Computed values

transition-state theory on HSE06-D3(BJ)//r²SCAN+rVV10 run on a-TiO2 slab with 4.1 surface OH per nm², 3-hexyne adsorbed, 1.46 nm² of surface per supercell (remark: not checked against measurements; one patch of a glass that a learned potential made) finished: activation energy for molecular desorption from the Arrhenius equation at 250 °C = 0.96 eV, log10[k_des,mol (s⁻¹)] at 150 °C = 5.5, log10[k_des,mol (s⁻¹)] at 250 °C = 7.7, log10[k_des,mol (s⁻¹)] at 350 °C = 9.2, log10[k_des,mol (s⁻¹)] at 450 °C = 10.2
HSE06-D3(BJ)//r²SCAN+rVV10 run on Si(100) 2×1 with both atoms of every dimer bearing one Cl, etch step Cl2(g) → Cl (held as an anion, near the surface but with no covalent bond to it) + Cl (on the site's own Si and its neighbour Si), with the surface's Si-Si (the named bond) parted (the first reaction of Cl2 near the Si-Si dimer bond of (*Ge)(*Si)(*SiCl)SiCl; Ge in place of one of the site's Si neighbours), periodic surface cell, 1.18 nm² in area (remark: r2SCAN+rVV10 missed its lab check on barriers; another bond may react more easily) finished: intrinsic barrier from the adsorbed state = 0.79 eV, energy of the transition state relative to the isolated reactants = 0.59 eV, reverse activation energy = 0.62 eV, overall energy barrier (largest energy rise from any state to any later state) = 0.79 eV
r2SCAN run on amorphous In-Ga-Zn-O (In:Ga:Zn = 1:3:6), O atom (bonded to 1 In and 2 Zn; 2.55 Å from the defect) at interstitial H (charge -1; as H on metal; nearest metals Zn at 1.6 Å, Zn at 1.6 Å, In at 2.7 Å, Zn at 3.1 Å and Zn at 3.2 Å) (remark: such values missed their lab check; a learned potential made the glass; usually not the lowest form at this charge; includes a lasting rearrangement of the glass) finished: ¹⁷O NMR quadrupolar coupling parameter C_Q = 3.92 MHz, quadrupolar asymmetry = 0.81
optB88-vdW//rev-vdW-DF2 run on the reaction CO2* → CO* + O* on Ni-terminated δ-Ni2Si(100) (axes b < a < c) (remark: not checked against measurements) finished: ΔE of reaction with adsorbates at infinite separation = -1.00 eV
optB88-vdW//rev-vdW-DF2 run on *N(CH3)2 → *CH3NCH2 + *H over Mo(111) (remark: not checked against measurements) finished: ΔE of reaction with adsorbates at infinite separation = -0.26 eV
r2SCAN run on amorphous In-Ga-Zn-O (In:Ga:Zn = 1:2:1), In atom (neighbours O at 2.07, 2.09, 2.11, 2.15 and 2.34 Å; nearest metal Ga at 3.10 Å; 6.45 Å from the defect) at an O vacancy holding one H (charge 0; as H on metal; the missing O was bonded to 1 In and 2 Ga; nearest metals Ga at 1.9 Å, Ga at 1.9 Å, Zn at 3.0 Å, Ga at 3.1 Å and Ga at 3.2 Å) (remark: not checked against measurements; a learned potential made the glass; this method's Ga and In couplings were 30 to 70% too small in two measured radicals; the isotropic part lacks core polarization; this form is never the stable one in HSE06) finished: isotropic part of the ¹¹⁵In hyperfine tensor = 204 MHz, principal hyperfine parameter A_ii of ¹¹⁵In (smallest in magnitude) = 188 MHz, ¹¹⁵In A-tensor principal value (middle by absolute value) = 190 MHz, principal ¹¹⁵In hyperfine coupling constant of greatest magnitude = 234 MHz
r²SCAN+rVV10 with HSE06 band edges run on 2H-molybdenum disulfide, manganese interstitial, μ_i = μ_i(pure element) for every species (remark: a lower state may be missing; not checked against measurements) finished: energy of defect formation with the Fermi level at the gap centre = 0.49 eV, lowest-formation-energy charge state at midgap = 2 e
PBEsol on r²SCAN geometries run on copper dialuminide (I4/mcm), vacancy-mediated migration of titanium, substitutional on the Al site, paired with V_Al (remark: not checked against measurements) finished: impurity–vacancy binding energy (positive if attractive) = 0.77 eV
HSE06 on r²SCAN geometries run on amorphous In-Ga-Zn-O (In:Ga:Zn = 2:2:1), O atom (bonded to 3 In and 1 Zn; 2.71 Å from the defect) at interstitial H (charge -1; as H on metal; nearest metals Zn at 1.9 Å, In at 1.9 Å, In at 2.1 Å, In at 3.2 Å and In at 3.3 Å) (remark: such values missed their lab check; a learned potential made the glass; usually not the lowest form at this charge) finished: ¹⁷O NMR quadrupolar coupling parameter C_Q = 2.04 MHz
HSE06 run on 3C-silicon carbide, lanthanum atom occupying a carbon lattice site (remark: a less sure level; less sure for a partly filled d or f shell; a charge may not be stable; not checked against measurements) finished: (+4/+3) transition level above the valence band = 0.20 eV, (+4/+3) transition level below the conduction band = 2.03 eV
rev-vdW-DF2//r²SCAN+rVV10 run on WF6/diamond(100)-(2×1) with one H on every dimer atom, not dissociated, surface concentration 0.99E14 cm-2 (remark: not checked against measurements; the gap nearly closes, so it's sensitive to the cell and method) finished: adsorption energy, negative when adsorption is favourable = -0.25 eV
r2SCAN run on amorphous form of InGaZnO4, O atom (neighbours Ga at 1.81 Å (which has 3 O), Zn at 2.01 Å (4 O), In at 2.11 Å (5 O); 4.11 Å from the defect) at an O vacancy holding one H (charge 0; as H on metal; the missing O was bonded to 1 Ga and 2 Zn; nearest metals Zn at 1.9 Å, Ga at 1.9 Å, Zn at 2.2 Å, Ga at 2.8 Å and Zn at 2.9 Å) (remark: a learned potential made the glass; the structure isn't a minimum in HSE06; this form is never the stable one in HSE06) finished: local s spin magnetization inside the PAW sphere = 0.005 electrons, atomic p spin population (PAW sphere) = 0.070 electrons
r2SCAN run on Ni_i in amorphous Si3N4, defect charge 0, ensemble average over cells (remark: a learned potential made the glass; the guest binds to a flaw of the glass in some cells) finished: Bader charge on the nickel (Ni) atom before migration = 0.23 e, net spin moment at the start of migration = 0.5 μB, d_NN(Ni) in the initial state of migration = 1.95 Å, strain energy of the glass in the initial state of migration = 2.52 eV
ωB97M-V//PBE0-D3(BJ) run on the gas-phase reaction Y(NEtMe)3 → Y(NEtMe)2 + NEtMe (remark: not checked against measurements) finished: bond-breaking enthalpy at 298 K = 354.4 kJ/mol, reaction Gibbs free energy at 298 K and 1 bar = 292 kJ/mol, reaction Gibbs free energy at 500 K and 1 bar = 247 kJ/mol, reaction Gibbs free energy at 700 K and 1 bar = 204 kJ/mol
harmonic transition-state theory on r²SCAN+rVV10//rev-vdW-DF2 run on the reaction Ru(C2H5)* + O* → Ru(C2H4)* + OH* on Ru(0001) (remark: the same calculation in rev-vdW-DF2 missed its lab check on barriers) finished: common logarithm of the rate constant of the forward reaction in s⁻¹ per site, at 200 °C and unit coverages = 1.5, common logarithm of the rate constant of the forward reaction in s⁻¹ per site, at 300 °C and unit coverages = 3.5, common logarithm of the rate constant of the forward reaction in s⁻¹ per site, at 400 °C and unit coverages = 4.9, log10(k_rev/s⁻¹) at 300 °C, per site at unit coverages = 6.6
r²SCAN+rVV10 run on hydroxylated (0001) surface of α-Al2O3 at a bridging OH coverage of 15.3 nm⁻², band of the O-H stretch of OH bonded to two Al (the higher in wavenumber of 2 such; 2 modes per cell) at the reacting site before the step O-H* + HfCl4 → O-HfCl3* + HCl, computational cell 1.4 nm² in area (remark: not checked against measurements) finished: per-cell infrared absorption intensity for light polarized normal to the surface = 25 km/mol
PBEsol run on (10-11) TB in WC (WC type) (remark: not checked against measurements) finished: W_sep = 6.25 J m-2
r²SCAN-D4//ωB97X-D3(BJ) run on gaseous AlF(NH2), name: amidofluoroaluminium (remark: not checked against measurements) finished: VIE = 8.67 eV, AIE = 7.73 eV, vertical electron affinity = 0.99 eV, EA_adiab = 1.26 eV, vertical detachment energy of the anion = 1.54 eV
B3LYP-D4/C-PCM run on second intermediate in the aqueous cleavage of the Si-O bond of SiF-O at a corner of the cage Si4O6, whose other corners bear H (a cluster model of SiO2) by water, 3 further explicit waters, in pure water, associative path; at this point: adduct finished: internuclear distance of the scissile Si–O bond to the leaving group = 1.785 Å
PBEsol on HSE06 geometries run on magnesium oxide, pair made of a hydrogen interstitial and a hydrogen interstitial, charge +1, spin 1/2, about D2h symmetry (remark: this charge is never the stable one) finished: net unpaired spin on all hydrogen atoms combined = 0.40 electrons, net unpaired spin on all magnesium atoms combined = 0.08 electrons, net unpaired spin on all oxygen atoms combined = 0.52 electrons
PBE0-D3(BJ)//ωB97X-D3(BJ) run on gaseous Rh(PH3), name: (phosphine)rhodium (remark: not checked against measurements; a ground state's spin is unsure; more diffuse functions might bind the anion more) finished: EA_adiab = 0.37 eV, vertical detachment energy of the anion = 0.35 eV
r2SCAN run on wz-Al0.75Sc0.25N with a cation-site La concentration of 16.7%, (0001) film under +2% biaxial strain, one quasirandom Al28Sc12La8N48 supercell, lowest of the unconstrained polarization-reversal paths found, 48 f.u. reversed (remark: not checked against measurements) finished: polarization switching barrier = 17.7 meV per formula unit
HISS run on near-interface V_O in a Hf0.5Zr0.5O2/SiO2/Si(001) heterostructure, 0.9 Å into the amorphous Hf0.5Zr0.5O2 from interface 3, the second interface of SiO2 with Hf0.5Zr0.5O2, at a site bonded to 1 Si + 2 Zr (remark: one site in one model; the same calculation in HSE06 missed its lab check) finished: U_eff (q = 0) = 1.63 eV
transition-state theory on r²SCAN+rVV10 run on wurtzite CoO(0001) with 5.7 bridging OH per nm² (a model of cobalt's native oxide), reaction O-H* + Hf(OiPr)4 → O-Hf(OiPr)3* + iPrOH (Hf(OiPr)4 = tetraisopropoxohafnium), 1.40 nm² cell, gas at 10 Pa (remark: this method missed its lab check on sticking probabilities) finished: base-10 logarithm of the reverse rate coefficient in s⁻¹ at 250 °C = 12.5, log10 of the reactive uptake coefficient at 250 °C = 0.0
HSE06 ΔSCF on r²SCAN geometries run on zinc oxide, pair made of an indium atom occupying a zinc lattice site and a vacancy on the zinc sublattice, charge -1, atom: O with 3 Zn at 1.88 to 1.89 Å, 2.1 Å from the defect (remark: such values missed their lab check) finished: change in oxygen 1s binding energy from its perfect-crystal value = -1.60 eV
r²SCAN+rVV10 run on In6/Ta(110), adsorbed without reacting with the surface (remark: this method missed its lab check; a larger cell may hold a lower, longer shape) finished: energy of the heaped or upright form less the flat-lying form = 0.88 eV
B2GP-PLYP-D3(BJ)//ωB97X-D3(BJ) run on gaseous RuS2, name: ruthenium disulfide (remark: a ground state's spin is unsure) finished: electronic spin-state splitting E_quintet − E_triplet = 0.20 eV
LDA run on perovskite SrTiO3 with 3 Ba for Sr in 4 formula units, lowest arrangement found, (111) film at -2% biaxial strain, space group Pm, pseudocubic axes a ≤ b ≤ c (remark: not checked against measurements; functionals disagree on how polar it is; for one orientation of the dopants; omits the quantum motion that keeps real SrTiO3 non-polar; includes local shifts around the defects) finished: mean Ti polar displacement ⟨u_a⟩ = 0.030 Å, average polar displacement of Ti along b = 0.035 Å, mean Ti polar displacement ⟨u_c⟩ = 0.035 Å
LDA run on TiO2:Ce (rutile, 2 Ce_Ti in 8 f.u.), disorder modeled by one unstressed quasirandom cell, P1 space group, ideal rutile frame with b ≥ a (remark: not checked against measurements; the rutile cell is partly reconstructed; undoped rutile TiO2 comes out much too soft; includes local shifts around the defects) finished: mean Ti polar displacement ⟨u_a⟩ = 0.054 Å, average polar displacement of Ti along b = 0.052 Å, mean Ti polar displacement ⟨u_c⟩ = 0.021 Å
r2SCAN run on amorphous In-Ga-Zn oxide (In:Ga:Zn = 4:1:1), O atom (bonded to 2 In and 1 Zn; 3.72 Å from the defect) at interstitial H (charge +1; as a hydroxyl; nearest metals Zn at 2.4 Å, In at 2.5 Å, In at 2.6 Å, In at 2.7 Å and In at 2.7 Å) (remark: not checked against measurements; a learned potential made the glass; without the cell's charged background, about 0.2 eV higher per unit of positive charge; with the core hole its sign may differ) finished: initial-state O 1s core-level shift (CLS) from the mean O binding energy in the defect-free film = -0.03 eV, defect-induced initial-state shift in the O 1s binding energy of the same atom = 0.09 eV
r2SCAN run on amorphous In-Ga-Zn oxide (In:Ga:Zn = 2:1:1), O atom (bonded to 2 Ga and 1 Zn; to 1 In, 2 Ga and 1 Zn without the defect; 2.69 Å from the defect) at an O vacancy (charge +2; the missing O was bonded to 2 Ga and 1 Zn; nearest metals Zn at 2.0 Å, Ga at 2.2 Å, Ga at 2.3 Å, Ga at 2.5 Å and Ga at 3.3 Å) (remark: not checked against measurements; a learned potential made the glass; without the cell's charged background, about 0.2 eV higher per unit of positive charge; with the core hole its sign may differ) finished: initial-state O 1s core-level shift (CLS) from the mean O binding energy in the defect-free film = 1.00 eV, defect-induced initial-state shift in the O 1s binding energy of the same atom = 0.39 eV
LAK on r²SCAN geometries run on amorphous In-Ga-Zn-O (In:Ga:Zn = 1:3:2), Ga atom (bonded to 4 O; 3.95 Å from the defect) at interstitial H (charge -1; as H on metal; nearest metals Ga at 1.6 Å, Zn at 1.8 Å, Ga at 3.0 Å, Ga at 3.3 Å and Zn at 3.4 Å) (remark: such values missed their lab check; a learned potential made the glass; usually not the lowest form at this charge) finished: C_Q(⁷¹Ga) = -12.2 MHz